DFT results

Task: estimate the r2SCAN+U result for monoclinic V₂MnAg₂SrO₈ (C2/c, #15).
Answer: hole mass (at 5° from the normal to the bc plane) 2.5 m_e, hole mass (along b) 5.9 m_e and hole mass (at 5° from c) 7.5 m_e

Task: estimate the HSE06 result for triclinic C₁₅H₁₂N₄O₄S (P1̄, #2).
Answer: computed least direct gap 2.83 eV and computed band gap with spin-orbit coupling 2.83 eV

Q: What does r²SCAN give for tetragonal Ag₈Cu₄Sr (I4/mmm, #139)?
A: The reflectance (450 nm) is 56 %, the reflectance (550 nm) is 73 %, the reflectance (633 nm) is 83 % and the reflectance (650 nm) is 84 %.

Task: estimate the r²SCAN result for tetragonal PbAgRb₂F₆ (I4/m, #87).
Answer: computed band gap 0.00 eV